Relaxed structures from a DFT study of interstitial H near the interface of pseudomorphic In0.5Ga0.5As on InP(001)

They can include metastable forms and reference structures, such as a clean host or a free molecule. Learned potentials proposed many of the starting structures, and made any amorphous part.

A periodic cell (As56Ga24HIn72P40, charge +1), relaxed in r2SCAN:
193
Lattice="11.8138 0 0 0 11.8138 0 0 0 35.5036" pbc="T T T"
As 4.369 1.566 0.774
As 10.275 1.565 0.775
As 1.527 4.332 0.774
As 7.434 4.332 0.777
As 4.368 7.472 0.775
As 10.276 7.473 0.775
As 1.525 10.237 0.779
As 7.434 10.239 0.774
Ga 8.856 2.95 2.249
Ga 2.949 2.95 2.248
In 5.902 5.904 2.214
In 11.81 5.904 2.212
Ga 2.949 8.856 2.25
Ga 8.856 8.857 2.248
In 5.903 11.811 2.212
In 11.808 11.811 2.214
As 1.599 1.457 3.689
As 7.505 1.456 3.69
As 4.3 4.445 3.69
As 10.207 4.445 3.69
As 1.598 7.363 3.691
As 7.506 7.364 3.69
As 4.301 10.352 3.689
As 10.207 10.352 3.69
In 5.904 2.953 5.137
In 11.811 2.953 5.137
In 5.904 8.86 5.137
In 11.811 8.859 5.138
Ga 2.951 -0.001 5.165
Ga 2.951 5.905 5.166
Ga 8.858 5.906 5.165
Ga 8.857 11.812 5.166
As 4.316 1.478 6.614
As 10.223 1.477 6.614
As 1.586 4.428 6.614
As 7.493 4.428 6.614
As 4.316 7.384 6.614
As 10.223 7.384 6.614
As 1.586 10.335 6.614
As 7.493 10.335 6.614
In -0.001 0.001 8.084
In 5.907 0.002 8.084
Ga 2.953 2.955 8.067
Ga 8.86 2.954 8.067
In -0.001 5.908 8.084
In 5.906 5.908 8.084
Ga 2.952 8.861 8.067
Ga 8.859 8.861 8.067
As 1.596 1.486 9.539
As 7.503 1.485 9.54
As 4.309 4.425 9.54
As 10.217 4.425 9.54
As 1.596 7.392 9.54
As 7.503 7.392 9.54
As 4.31 10.332 9.539
As 10.216 10.331 9.54
Ga 2.956 0.005 10.988
Ga 8.862 0.003 10.991
In 0.001 2.957 11.008
In 5.907 2.956 11.007
Ga 2.954 5.911 10.99
Ga 8.861 5.91 10.989
In 0 8.863 11.008
In 5.907 8.864 11.007
As 4.319 1.466 12.467
As 10.226 1.466 12.466
As 1.589 4.449 12.466
As 7.497 4.449 12.464
As 4.319 7.373 12.466
As 10.225 7.371 12.466
As 1.591 10.358 12.46
As 7.497 10.355 12.466
Ga 2.957 2.961 13.893
Ga 8.862 2.96 13.892
Ga 2.955 8.869 13.889
Ga 8.86 8.864 13.893
In 0.006 0.005 13.951
In 5.912 0.006 13.955
In 0.001 5.91 13.956
In 5.911 5.912 13.954
As 1.606 1.517 15.39
As 7.514 1.517 15.392
As 4.309 4.405 15.392
As 10.21 4.403 15.394
As 1.603 7.427 15.385
As 7.512 7.418 15.393
As 4.308 10.311 15.389
As 10.218 10.309 15.385
Ga 2.963 0.013 16.805
Ga 8.876 0.01 16.801
Ga 2.961 5.926 16.8
Ga 8.861 5.911 16.819
In 5.915 2.965 16.886
In 11.812 2.954 16.882
In 5.904 8.861 16.881
In 11.808 8.857 16.882
As 4.371 1.386 18.311
As 10.273 1.382 18.316
As 7.452 4.538 18.319
As 1.529 4.563 18.284
As 4.367 7.288 18.316
As 10.271 7.286 18.318
As 1.545 10.445 18.291
As 7.476 10.429 18.285
In 2.963 3.017 19.811
In 2.93 8.863 19.841
In 5.965 0.013 19.865
In 8.865 2.962 19.869
In 5.911 5.915 19.921
In 11.81 5.909 19.92
In 8.858 8.859 19.869
In 11.812 11.794 19.894
P 1.441 1.562 21.32
P 4.49 10.29 21.326
P 7.383 1.506 21.381
P 4.439 4.414 21.38
P 10.346 4.408 21.384
P 1.477 7.408 21.376
P 7.374 7.413 21.385
P 10.341 10.322 21.376
In 3.301 0.354 22.479
In 8.863 0.007 22.843
In 2.958 5.912 22.842
In 8.849 5.899 22.84
In 11.735 8.783 22.841
In 5.947 2.997 22.881
In 11.811 2.978 22.91
In 5.927 8.862 22.91
H 2.097 10.947 23.764
P 10.329 1.474 24.343
P 1.483 4.456 24.346
P 4.428 7.374 24.343
P 7.405 10.348 24.346
P 4.463 1.51 24.371
P 7.398 4.449 24.362
P 10.301 7.347 24.362
P 1.263 10.124 24.575
In 8.854 2.948 25.84
In 2.925 2.973 25.837
In 5.901 5.902 25.841
In 11.8 5.894 25.845
In 8.846 8.849 25.844
In 5.923 11.787 25.837
In 11.723 0.042 25.924
In 2.994 8.769 25.926
P 1.475 1.478 27.315
P 7.372 1.47 27.307
P 4.424 4.421 27.307
P 10.33 4.419 27.314
P 7.37 7.376 27.314
P 4.432 10.337 27.315
P 10.297 10.318 27.348
P 1.454 7.341 27.35
In 5.899 2.946 28.795
In 11.804 2.951 28.806
In 2.948 5.874 28.823
In 8.851 5.898 28.799
In 5.904 8.852 28.806
In 11.803 8.851 28.817
In 2.946 11.807 28.806
In 8.828 11.809 28.822
P 4.418 1.479 30.266
P 10.321 1.477 30.266
P 1.472 4.402 30.284
P 7.38 4.413 30.263
P 4.416 7.382 30.266
P 10.318 7.379 30.272
P 1.477 10.323 30.268
P 7.37 10.319 30.283
In 5.902 5.899 31.73
In 11.804 5.899 31.736
In 5.892 11.809 31.74
In 11.805 11.808 31.731
In 2.948 2.938 31.782
In 8.852 2.949 31.771
In 2.948 8.852 31.773
In 8.852 8.851 31.779
P 1.462 1.442 33.225
P 7.371 1.448 33.22
P 4.431 4.447 33.22
P 10.334 4.446 33.222
P 1.464 7.354 33.22
P 7.369 7.351 33.223
P 4.425 10.353 33.225
P 10.336 10.354 33.22
In 5.902 2.949 34.678
In 11.807 2.948 34.678
In 2.949 5.901 34.73
In 8.854 5.901 34.733
In 5.901 8.854 34.678
In 11.809 8.855 34.677
In 2.945 11.805 34.737
In 8.854 11.809 34.73

A periodic cell (As56Ga24HIn72P40, net moment 1 μB), relaxed in r2SCAN:
193
Lattice="11.8138 0 0 0 11.8138 0 0 0 35.5036" pbc="T T T"
As 4.369 1.567 0.781
As 10.275 1.566 0.778
As 1.528 4.333 0.777
As 7.434 4.332 0.779
As 4.369 7.473 0.778
As 10.276 7.474 0.779
As 1.527 10.238 0.78
As 7.435 10.239 0.777
In 5.902 5.903 2.215
In 11.809 5.903 2.215
In 5.903 11.81 2.215
In 11.808 11.811 2.215
Ga 8.855 2.95 2.25
Ga 2.949 2.951 2.251
Ga 2.949 8.856 2.251
Ga 8.856 8.857 2.25
As 1.598 1.456 3.693
As 7.505 1.456 3.693
As 4.3 4.444 3.693
As 10.207 4.444 3.693
As 1.598 7.362 3.693
As 7.505 7.363 3.693
As 4.3 10.351 3.693
As 10.207 10.351 3.693
In 5.903 2.95 5.142
In 11.81 2.95 5.142
In 5.903 8.857 5.142
In 11.81 8.857 5.142
Ga 2.95 5.904 5.168
Ga 8.856 5.904 5.169
Ga 2.95 11.811 5.169
Ga 8.857 11.811 5.168
As 4.315 1.474 6.618
As 10.221 1.474 6.617
As 1.585 4.427 6.617
As 7.491 4.427 6.618
As 4.314 7.381 6.617
As 10.222 7.381 6.617
As 1.584 10.334 6.617
As 7.492 10.334 6.617
Ga 2.95 2.952 8.072
Ga 8.857 2.95 8.072
In 5.903 5.904 8.092
In 11.811 5.904 8.091
Ga 2.95 8.857 8.071
Ga 8.857 8.858 8.072
In 5.904 11.811 8.091
In 11.809 11.811 8.091
As 1.592 1.484 9.541
As 7.5 1.482 9.543
As 4.306 4.419 9.544
As 10.214 4.418 9.542
As 1.593 7.389 9.543
As 7.499 7.39 9.542
As 4.308 10.324 9.541
As 10.213 10.325 9.544
In 5.903 2.95 11.018
In 11.81 2.951 11.018
Ga 2.949 5.904 10.998
Ga 8.857 5.904 10.993
In 5.904 8.858 11.018
In 11.81 8.857 11.018
Ga 2.951 11.812 10.99
Ga 8.857 11.811 10.998
As 4.313 1.454 12.466
As 10.221 1.458 12.469
As 1.583 4.446 12.471
As 7.492 4.446 12.466
As 4.315 7.363 12.47
As 10.221 7.361 12.467
As 1.588 10.355 12.463
As 7.492 10.351 12.471
Ga 2.951 2.949 13.898
Ga 8.855 2.953 13.899
Ga 2.95 8.863 13.896
Ga 8.857 8.853 13.9
In 0.002 -0.001 13.963
In 5.905 5.903 13.968
In 11.806 5.903 13.97
In 5.901 11.811 13.966
As 1.598 1.51 15.396
As 7.501 1.512 15.389
As 4.303 4.387 15.39
As 10.203 4.393 15.399
As 1.596 7.425 15.386
As 7.507 7.411 15.397
As 4.301 10.298 15.396
As 10.216 10.297 15.384
Ga 2.957 0.004 16.817
Ga 8.866 0.001 16.795
Ga 2.954 5.914 16.794
Ga 8.851 5.899 16.831
In 5.901 2.948 16.904
In 11.809 2.952 16.899
In 5.906 8.856 16.898
In 11.808 8.857 16.901
As 4.359 1.371 18.32
As 10.257 1.37 18.302
As 7.443 4.525 18.328
As 1.533 4.56 18.285
As 4.363 7.265 18.3
As 10.264 7.278 18.319
As 1.542 10.437 18.31
As 7.471 10.436 18.288
In 2.932 2.987 19.846
In 2.94 8.833 19.85
In 8.86 2.942 19.883
In 5.896 5.906 19.935
In 11.801 5.896 19.924
In 8.846 8.852 19.872
In 5.932 11.794 19.905
In 11.791 11.798 19.905
P 1.377 1.561 21.325
P 4.484 10.222 21.331
P 7.378 1.493 21.39
P 4.429 4.406 21.39
P 10.33 4.407 21.389
P 1.464 7.394 21.378
P 7.375 7.399 21.388
P 10.329 10.309 21.379
In 3.548 0.598 22.221
In 2.951 5.905 22.848
In 8.859 5.91 22.842
In 11.76 8.806 22.847
In 8.858 11.812 22.849
In 5.922 2.968 22.908
In 11.786 2.967 22.908
In 5.916 8.836 22.907
H 2.153 11.01 23.723
P 4.451 1.5 24.421
P 10.316 1.468 24.36
P 1.476 4.441 24.352
P 7.403 4.454 24.358
P 4.422 7.361 24.361
P 10.316 7.362 24.364
P 7.389 10.339 24.351
P 1.322 10.184 24.52
In 8.847 2.953 25.842
In 5.905 5.895 25.843
In 11.806 5.896 25.84
In 8.847 8.855 25.839
In 5.918 11.797 25.849
In 11.749 0.035 25.901
In 2.935 2.968 25.85
In 2.987 8.794 25.902
P 1.468 1.48 27.327
P 7.381 1.47 27.325
P 4.423 4.433 27.326
P 10.331 4.423 27.318
P 1.46 7.354 27.343
P 7.374 7.378 27.318
P 4.433 10.332 27.326
P 10.309 10.324 27.341
In 8.845 -0.001 28.817
In 5.897 2.945 28.793
In 11.801 2.953 28.805
In 2.95 5.894 28.819
In 8.852 5.901 28.796
In 5.904 8.85 28.805
In 11.803 8.852 28.807
In 2.945 11.807 28.799
P 4.416 1.478 30.271
P 10.325 1.481 30.28
P 1.474 4.412 30.282
P 7.381 4.415 30.268
P 4.419 7.388 30.281
P 10.32 7.382 30.276
P 1.475 10.324 30.272
P 7.378 10.322 30.282
In 5.903 5.899 31.73
In 11.806 5.902 31.733
In 5.895 11.809 31.733
In 11.809 11.809 31.732
In 2.947 2.943 31.775
In 8.851 2.951 31.772
In 2.947 8.858 31.774
In 8.853 8.854 31.774
P 1.465 1.446 33.229
P 7.369 1.449 33.224
P 4.43 4.447 33.224
P 10.335 4.449 33.227
P 1.464 7.356 33.225
P 7.371 7.353 33.227
P 4.428 10.357 33.229
P 10.337 10.355 33.225
In 5.901 2.949 34.678
In 11.808 2.949 34.678
In 2.948 5.903 34.729
In 8.855 5.903 34.733
In 5.901 8.856 34.677
In 11.808 8.857 34.678
In 2.948 11.81 34.736
In 8.854 11.81 34.729

A periodic cell (As56Ga24HIn72P40, net moment 1 μB), relaxed in r2SCAN:
193
Lattice="11.8138 0 0 0 11.8138 0 0 0 35.5036" pbc="T T T"
As 4.375 1.571 0.777
As 10.283 1.573 0.777
As 1.533 4.337 0.775
As 7.441 4.338 0.781
As 4.376 7.48 0.777
As 10.282 7.478 0.776
As 1.539 10.25 0.784
As 7.44 10.244 0.775
In 11.811 0 2.215
Ga 2.951 2.951 2.248
Ga 8.859 2.951 2.249
In 5.904 5.905 2.214
In 11.811 5.904 2.212
Ga 8.858 8.858 2.248
In 5.904 11.81 2.212
Ga 2.954 8.859 2.251
As 1.599 1.457 3.692
As 7.506 1.455 3.69
As 4.3 4.444 3.691
As 10.208 4.445 3.692
As 1.599 7.362 3.69
As 7.506 7.363 3.691
As 4.302 10.352 3.693
As 10.207 10.351 3.691
In 5.9 2.946 5.139
In 11.807 2.947 5.14
In 5.901 8.853 5.14
In 11.807 8.853 5.139
Ga 2.947 5.901 5.166
Ga 8.854 5.901 5.167
Ga 2.947 11.808 5.167
Ga 8.854 11.808 5.166
As 4.311 1.47 6.616
As 10.217 1.47 6.616
As 1.581 4.422 6.614
As 7.488 4.422 6.615
As 4.311 7.377 6.616
As 10.217 7.377 6.615
As 1.581 10.329 6.615
As 7.487 10.329 6.614
Ga 2.942 2.944 8.069
Ga 8.85 2.943 8.07
In 5.896 5.896 8.088
In 11.802 5.894 8.086
Ga 2.943 8.85 8.07
Ga 8.848 8.851 8.068
In 5.896 11.802 8.088
In 11.802 11.802 8.088
As 1.584 1.474 9.54
As 7.492 1.472 9.539
As 4.297 4.411 9.54
As 10.206 4.411 9.542
As 1.584 7.378 9.538
As 7.491 7.382 9.54
As 4.298 10.318 9.541
As 10.202 10.317 9.538
In 5.891 2.938 11.01
In 11.798 2.938 11.016
Ga 2.938 5.892 10.994
Ga 8.845 5.894 10.993
In 5.891 8.845 11.016
In 11.794 8.841 11.006
Ga 2.938 11.8 10.993
Ga 8.844 11.799 10.994
As 4.303 1.445 12.465
As 10.208 1.443 12.467
As 1.573 4.431 12.468
As 7.478 4.431 12.46
As 4.3 7.351 12.467
As 10.209 7.351 12.467
As 1.566 10.334 12.455
As 7.479 10.339 12.469
Ga 2.938 2.936 13.899
Ga 8.839 2.938 13.893
Ga 2.925 8.843 13.89
Ga 8.841 8.842 13.9
In 5.889 5.886 13.958
In 11.794 5.888 13.965
In 5.888 11.797 13.965
In 11.794 11.787 13.956
As 1.586 1.478 15.38
As 7.489 1.498 15.392
As 4.29 4.378 15.393
As 10.188 4.375 15.388
As 1.582 7.399 15.394
As 7.488 7.396 15.389
As 4.27 10.288 15.38
As 10.191 10.285 15.396
Ga 2.934 5.885 16.816
Ga 8.836 5.883 16.815
Ga 2.933 11.795 16.822
Ga 8.836 11.798 16.815
In 5.886 2.934 16.902
In 11.79 2.913 16.869
In 5.865 8.836 16.868
In 11.788 8.836 16.898
As 4.342 1.356 18.32
As 10.253 1.353 18.31
As 1.527 4.478 18.278
As 7.429 4.513 18.318
As 4.341 7.264 18.31
As 10.242 7.255 18.308
As 1.52 10.418 18.311
As 7.388 10.429 18.274
In 8.781 8.839 19.815
In 2.931 2.935 19.875
In 8.843 2.928 19.869
In 11.79 5.835 19.873
In 5.88 5.89 19.921
In 2.925 8.84 19.868
In 5.886 11.794 19.925
In 11.791 11.785 19.92
P 1.456 7.317 21.314
P 10.244 10.299 21.308
P 1.449 1.476 21.384
P 7.361 1.484 21.379
P 4.418 4.391 21.381
P 10.323 4.38 21.377
P 7.35 7.389 21.375
P 4.411 10.295 21.385
In 11.628 8.682 22.684
In 3.045 0.093 22.833
In 2.932 5.885 22.845
In 8.827 5.876 22.832
In 8.836 11.793 22.843
In 11.801 2.939 22.886
In 5.932 2.979 22.876
In 5.892 8.848 22.885
H 0.966 9.836 23.813
P 10.321 1.451 24.343
P 1.472 4.42 24.347
P 4.409 7.365 24.343
P 7.371 10.335 24.347
P 4.483 1.528 24.362
P 7.387 4.435 24.363
P 10.277 7.322 24.351
P 1.826 10.686 24.709
In 5.92 0.01 25.84
In 2.963 2.966 25.839
In 8.867 2.954 25.832
In 0 5.901 25.819
In 5.908 5.913 25.833
In 8.854 8.861 25.818
In 11.792 0.105 25.94
In 3.06 8.836 25.94
P 7.396 1.482 27.317
P 4.438 4.444 27.317
P 10.345 4.434 27.311
P 1.473 7.381 27.307
P 7.387 7.39 27.311
P 10.336 10.335 27.306
P 1.493 1.547 27.378
P 4.502 10.355 27.378
In 2.965 0.012 28.806
In 8.871 0.006 28.799
In 0.007 3.007 28.837
In 5.915 2.961 28.791
In 2.959 5.917 28.8
In 8.865 5.912 28.785
In 0.006 8.866 28.79
In 5.96 8.868 28.837
P 4.437 1.497 30.276
P 10.34 1.496 30.27
P 7.397 4.429 30.265
P 1.497 4.457 30.302
P 4.436 7.401 30.27
P 10.336 7.397 30.264
P 1.487 10.334 30.264
P 7.425 10.344 30.301
In 0.006 0.006 31.725
In 5.915 0.01 31.734
In 0.001 5.931 31.743
In 5.912 5.909 31.726
In 2.964 2.962 31.776
In 8.863 2.959 31.767
In 2.96 8.866 31.766
In 8.884 8.862 31.785
P 1.477 1.458 33.221
P 7.384 1.461 33.228
P 4.445 4.461 33.229
P 10.345 4.46 33.222
P 1.478 7.375 33.232
P 7.384 7.362 33.222
P 4.441 10.366 33.221
P 10.359 10.369 33.232
In 2.956 0.002 34.728
In 8.864 0.003 34.73
In 0.001 2.956 34.672
In 5.91 2.957 34.68
In 2.956 5.911 34.73
In 8.861 5.907 34.73
In 0.008 8.868 34.687
In 5.909 8.861 34.672

A periodic cell (As56Ga24HIn72P40, charge -1), relaxed in r2SCAN:
193
Lattice="11.8138 0 0 0 11.8138 0 0 0 35.5036" pbc="T T T"
As 4.362 1.582 0.774
As 10.27 1.583 0.775
As 1.523 4.347 0.773
As 7.429 4.347 0.778
As 4.364 7.489 0.778
As 10.27 7.49 0.774
As 1.52 10.256 0.783
As 7.43 10.254 0.773
In 5.897 0.011 2.205
In 11.801 0.014 2.21
Ga 2.943 2.965 2.244
Ga 8.851 2.964 2.246
In 5.897 5.918 2.209
In 11.804 5.918 2.205
Ga 2.943 8.871 2.247
Ga 8.85 8.871 2.244
As 1.594 1.468 3.693
As 7.5 1.467 3.692
As 4.296 4.457 3.693
As 10.204 4.458 3.692
As 1.593 7.373 3.693
As 7.501 7.375 3.693
As 4.297 10.365 3.693
As 10.202 10.364 3.693
In 5.899 2.962 5.139
In 11.806 2.962 5.14
In 5.899 8.869 5.14
In 11.806 8.869 5.139
Ga 2.946 0.009 5.168
Ga 8.852 0.008 5.168
Ga 2.946 5.914 5.168
Ga 8.853 5.915 5.168
As 4.313 1.485 6.62
As 10.22 1.484 6.62
As 1.583 4.435 6.62
As 7.489 4.436 6.62
As 4.313 7.391 6.619
As 10.219 7.392 6.62
As 1.582 10.342 6.62
As 7.49 10.342 6.62
In 5.902 0.006 8.092
In 11.808 0.006 8.095
Ga 2.948 2.959 8.077
Ga 8.855 2.959 8.076
In 5.902 5.913 8.095
In 11.808 5.912 8.092
Ga 2.949 8.865 8.075
Ga 8.855 8.866 8.077
As 1.593 1.489 9.549
As 7.5 1.488 9.547
As 4.306 4.426 9.549
As 10.214 4.426 9.547
As 1.593 7.394 9.546
As 7.5 7.396 9.549
As 4.309 10.332 9.545
As 10.213 10.333 9.549
Ga 2.954 0.002 11.002
Ga 8.857 0.004 11.005
In 5.903 2.955 11.024
In 11.81 2.958 11.025
Ga 2.949 5.91 11.005
Ga 8.858 5.91 11.004
In 5.904 8.865 11.026
In 11.811 8.86 11.023
As 4.318 1.459 12.477
As 10.223 1.462 12.476
As 1.586 4.449 12.478
As 7.495 4.448 12.472
As 4.315 7.37 12.475
As 10.225 7.366 12.477
As 1.592 10.351 12.469
As 7.494 10.357 12.479
Ga 2.953 2.952 13.912
Ga 8.858 2.956 13.913
Ga 2.953 8.861 13.916
Ga 8.861 8.862 13.913
In 5.907 0.001 13.985
In 5.906 5.908 13.972
In 11.812 5.908 13.984
In 0.005 11.81 13.966
As 1.603 1.5 15.396
As 7.512 1.514 15.407
As 4.308 4.395 15.396
As 10.209 4.394 15.406
As 1.602 7.419 15.409
As 7.507 7.417 15.398
As 4.304 10.302 15.409
As 10.224 10.301 15.397
Ga 2.952 0 16.843
Ga 8.88 0.002 16.826
Ga 2.958 5.902 16.831
Ga 8.855 5.91 16.836
In 11.807 2.931 16.902
In 5.905 2.958 16.915
In 0.002 8.862 16.923
In 5.907 8.855 16.914
As 4.365 1.378 18.323
As 10.272 1.37 18.339
As 1.549 4.502 18.292
As 7.452 4.531 18.327
As 4.365 7.275 18.322
As 10.265 7.28 18.321
As 1.547 10.437 18.337
As 7.479 10.431 18.295
In 5.952 0.004 19.896
In 2.95 2.953 19.894
In 8.858 2.956 19.905
In 5.908 5.906 19.944
In 11.809 5.861 19.894
In 2.961 8.852 19.903
In 8.864 8.864 19.897
In 0.008 11.808 19.959
P 1.45 7.347 21.324
P 4.501 10.326 21.324
P 1.45 1.528 21.403
P 7.367 1.506 21.39
P 4.433 4.407 21.388
P 10.34 4.413 21.39
P 7.379 7.409 21.388
P 10.318 10.338 21.405
In 3.034 0.068 22.781
In 11.745 8.782 22.828
In 8.86 0.053 22.897
In 5.902 2.964 22.905
In 11.763 2.951 22.938
In 2.939 5.909 22.853
In 8.852 5.909 22.863
In 5.907 8.87 22.895
H 2.801 9.019 23.063
P 1.944 9.882 23.896
P 4.469 7.33 24.338
P 4.408 1.503 24.373
P 10.34 1.458 24.406
P 1.472 4.443 24.355
P 7.397 4.43 24.357
P 10.296 7.39 24.375
P 7.383 10.354 24.355
In 0.226 11.591 25.582
In 5.895 0.008 25.829
In 8.87 2.943 25.829
In 5.927 5.888 25.831
In 11.806 5.918 25.831
In 2.905 2.952 25.884
In 3.031 8.782 25.904
In 8.862 8.91 25.885
P 1.398 1.467 27.291
P 7.362 1.49 27.313
P 4.418 4.449 27.314
P 10.324 4.45 27.314
P 1.444 7.398 27.335
P 7.364 7.399 27.315
P 4.417 10.369 27.335
P 10.35 10.416 27.29
In 2.901 0.058 28.771
In 0.002 2.965 28.776
In 5.886 2.964 28.785
In 2.933 5.916 28.798
In 8.85 5.929 28.786
In 5.898 8.882 28.797
In 11.756 8.913 28.77
In 8.849 11.812 28.777
P 4.405 1.499 30.271
P 10.312 1.505 30.259
P 1.462 4.445 30.285
P 7.376 4.436 30.262
P 4.408 7.408 30.267
P 10.319 7.412 30.271
P 1.466 10.346 30.258
P 7.367 10.35 30.285
In 5.881 0.015 31.724
In 11.796 0.019 31.704
In 5.894 5.92 31.713
In 11.8 5.934 31.724
In 2.938 2.971 31.759
In 8.849 2.966 31.753
In 2.933 8.882 31.752
In 8.843 8.877 31.759
P 1.454 1.466 33.219
P 7.362 1.468 33.22
P 4.425 4.469 33.222
P 10.329 4.47 33.22
P 1.458 7.382 33.228
P 7.363 7.372 33.222
P 4.415 10.374 33.228
P 10.331 10.378 33.219
In 2.933 0.014 34.723
In 8.847 0.015 34.717
In 5.895 2.968 34.667
In 11.8 2.968 34.664
In 2.942 5.923 34.719
In 8.846 5.919 34.721
In 5.892 8.873 34.666
In 11.8 8.881 34.669

A periodic cell (As56Ga24HIn72P40, charge -1), relaxed in r2SCAN:
193
Lattice="11.8138 0 0 0 11.8138 0 0 0 35.5036" pbc="T T T"
As 4.386 1.558 0.773
As 10.293 1.558 0.779
As 1.546 4.322 0.774
As 7.452 4.322 0.775
As 4.388 7.462 0.783
As 10.292 7.464 0.773
As 1.545 10.229 0.779
As 7.452 10.229 0.774
Ga 2.965 2.941 2.244
Ga 8.871 2.941 2.246
In 0.012 5.894 2.205
In 5.921 5.891 2.21
Ga 2.965 8.847 2.247
Ga 8.872 8.848 2.244
In 0.011 11.801 2.209
In 5.918 11.8 2.205
As 1.612 1.448 3.693
As 7.518 1.448 3.692
As 4.314 4.437 3.694
As 10.221 4.439 3.692
As 1.611 7.354 3.693
As 7.519 7.355 3.693
As 4.314 10.346 3.693
As 10.22 10.345 3.693
In 0.009 2.944 5.139
In 5.916 2.943 5.14
In 0.009 8.85 5.14
In 5.916 8.85 5.139
Ga 2.962 5.897 5.168
Ga 8.87 5.898 5.168
Ga 2.962 11.805 5.168
Ga 8.869 11.804 5.168
As 4.324 1.472 6.62
As 10.232 1.471 6.62
As 1.594 4.421 6.62
As 7.501 4.422 6.62
As 4.325 7.378 6.62
As 10.231 7.378 6.62
As 1.594 10.33 6.619
As 7.502 10.329 6.62
Ga 2.959 2.948 8.077
Ga 8.866 2.948 8.076
In 0.005 5.9 8.092
In 5.912 5.9 8.095
Ga 2.958 8.855 8.075
Ga 8.866 8.854 8.077
In 0.006 11.807 8.095
In 5.913 11.808 8.092
As 1.6 1.482 9.549
As 7.506 1.482 9.547
As 4.313 4.419 9.549
As 10.22 4.419 9.547
As 1.597 7.389 9.545
As 7.506 7.389 9.549
As 4.313 10.327 9.546
As 10.22 10.325 9.549
In 0.003 2.953 11.024
In 5.91 2.95 11.025
Ga 2.952 5.906 11.002
Ga 8.863 5.904 11.005
In 0.002 8.857 11.026
In 5.909 8.861 11.023
Ga 2.957 11.812 11.006
Ga 8.861 11.812 11.004
As 4.319 1.46 12.479
As 10.224 1.461 12.473
As 7.496 4.447 12.476
As 1.587 4.451 12.477
As 4.313 7.372 12.469
As 10.225 7.366 12.479
As 1.59 10.353 12.475
As 7.494 10.357 12.477
Ga 2.953 2.958 13.912
Ga 8.861 2.954 13.913
Ga 2.952 8.862 13.916
Ga 8.857 8.862 13.913
In -0.001 0.001 13.972
In 5.906 0.002 13.985
In 5.901 5.913 13.966
In 11.812 5.908 13.985
As 1.596 1.515 15.396
As 7.509 1.516 15.407
As 4.302 4.41 15.396
As 10.206 4.397 15.408
As 1.601 7.422 15.409
As 7.494 7.423 15.397
As 4.302 10.305 15.409
As 10.211 10.307 15.399
Ga 2.946 0.008 16.831
Ga 8.863 0.001 16.836
Ga 2.953 5.911 16.843
Ga 8.837 5.909 16.826
In -0.001 2.953 16.915
In 5.911 2.98 16.902
In 5.902 8.863 16.923
In 11.811 8.869 16.914
As 4.356 1.409 18.293
As 10.265 1.38 18.327
As 1.54 4.534 18.323
As 7.445 4.542 18.339
As 4.357 7.288 18.337
As 10.239 7.293 18.296
As 1.539 10.45 18.321
As 7.452 10.444 18.321
In 5.909 0.05 19.894
In 11.81 0.005 19.943
In 2.954 2.958 19.894
In 8.86 2.956 19.905
In 11.766 5.907 19.896
In 2.943 8.874 19.903
In 8.854 8.861 19.897
In 5.896 5.917 19.96
P 1.403 7.4 21.324
P 4.454 10.379 21.325
P 1.47 1.505 21.387
P 7.377 1.499 21.39
P 4.455 4.384 21.404
P 10.351 4.406 21.389
P 7.4 7.388 21.405
P 10.338 10.317 21.388
In 2.87 5.844 22.781
In 5.972 8.942 22.828
In 2.964 0.003 22.853
In 8.865 0.003 22.863
In 0.001 2.948 22.905
In 5.955 2.961 22.938
In 8.857 5.858 22.898
In 11.81 8.855 22.895
H 3.102 8.708 23.063
P 3.958 7.845 23.896
P 1.435 10.395 24.338
P 4.433 1.467 24.355
P 10.32 1.48 24.356
P 1.496 4.408 24.372
P 7.378 4.452 24.407
P 10.335 7.37 24.355
P 7.422 10.334 24.375
In 5.679 6.134 25.582
In 11.79 0.024 25.831
In 8.848 2.967 25.83
In 0.01 5.902 25.829
In 5.912 11.806 25.83
In 3 2.958 25.884
In 8.856 8.813 25.885
In 2.871 8.943 25.905
P 1.488 1.46 27.314
P 7.395 1.459 27.314
P 4.508 4.442 27.291
P 10.358 4.418 27.314
P 7.37 7.307 27.291
P 1.489 7.353 27.334
P 4.462 10.323 27.334
P 10.356 10.324 27.314
In 0.021 2.944 28.785
In 5.904 2.943 28.776
In 3.004 5.85 28.771
In 8.871 5.91 28.777
In 0.008 8.84 28.797
In 5.963 8.809 28.77
In 2.973 11.806 28.798
In 8.87 11.793 28.787
P 4.445 1.462 30.284
P 10.346 1.47 30.262
P 1.502 4.408 30.271
P 7.409 4.402 30.258
P 4.442 7.374 30.258
P 10.354 7.371 30.285
P 1.499 10.312 30.267
P 7.403 10.308 30.271
In 0.026 5.892 31.724
In 5.926 5.887 31.703
In 0.013 11.799 31.713
In 5.921 11.787 31.724
In 2.97 2.934 31.759
In 8.873 2.94 31.753
In 2.974 8.838 31.752
In 8.878 8.843 31.759
P 1.483 1.436 33.222
P 7.393 1.435 33.221
P 4.454 4.44 33.218
P 10.36 4.437 33.221
P 1.494 7.346 33.228
P 7.391 7.341 33.218
P 4.45 10.337 33.228
P 10.359 10.347 33.222
In 0.013 2.937 34.667
In 5.922 2.938 34.663
In 2.975 5.891 34.722
In 8.875 5.89 34.717
In 0.017 8.846 34.666
In 5.922 8.837 34.669
In 2.966 11.796 34.72
In 8.875 11.8 34.721
